Calculated properties

With hybrid DFT (HSE06), we obtain for Ca3Al3Sn2VO14 in P321, No. 150 an onset of the high-absorption region (α ≥ 10/μm) of 3.681 eV, a spectral reflectance at 589 nm of 11.02 %, a n(589 nm) of 1.994, a k at 589 nm of 0.000, a n(193 nm) of 2.104 and a k at 193 nm of 0.742.
Calculations on Ir7Hg in Fm-3m, No. 225 with DFT (r2SCAN) (remark: doubtful) yield a density of states within about 0.2 eV of the Fermi energy of 0.969 states/eV per atom.